Computed values

(11-20)-oriented rhombohedral PbSnSeTe surface (space group #160), 4.4 Å slab by HSEsol -> ionization potential 5.03 eV
tetragonal ordered BeSe0.5S0.5 (space group #115) by GW (G0W0@PBEsol) -> calculated band gap 3.62 eV
rhombohedral Cd3SSe2 (space group #146), arsenic incorporated on the sulfur sublattice (As(S)) (site 2 of 2), 1-in-4 replacement by PBE -> substitution energy 2.22 eV
NiSi (space group Pmmn), (010) surface, 9.9 Å film by PW91 -> workfunction 4.93 eV; vs measured: NiSi (Pnma): work function 4.84 eV